{"formula": "amorphous Si₃N₄ surface terminated with 4.3 NH₂ and 4.3 NH per nm²", "case": "etch step (*N)3Si(NH2) + H2O(g) → (*N)2Si(NH2)(OH) + *NH (H2O breaking the Si-N back bond), at the Si that starts bonded to N at 1.72, N at 1.75, N at 1.77 and N at 1.77 Å, whose 1.77 Å bond breaks, 1.16 nm² cell", "xc": "RPBE//r²SCAN+rVV10", "remark": "r2SCAN+rVV10 missed its lab check on barriers; a lower path may exist; its edge-sharing tetrahedra may be unusually reactive; one patch of a glass that a learned potential made; one site of one small amorphous model; the surface is metastable, as it has a lower form", "E_a (from the adsorbed state) [eV]": 2.42, "transition-state energy relative to the separated reactants [eV]": 2.23, "energy barrier for the reverse reaction [eV]": 0.88}
{"formula": "alpha-Al₂O₃", "sg": "#167", "case": "Hᵢ–N(O), in its lowest form at each charge", "xc": "r²SCAN", "remark": "not checked against measurements", "donor level (+/0) above E_v [eV]": 0.36, "pressure derivative of the (+1/0) level position above the valence-band maximum [meV/GPa]": -7, "pressure coefficient of the (+1/0) transition level relative to the conduction band, as depth below the CBM [meV/GPa]": 56}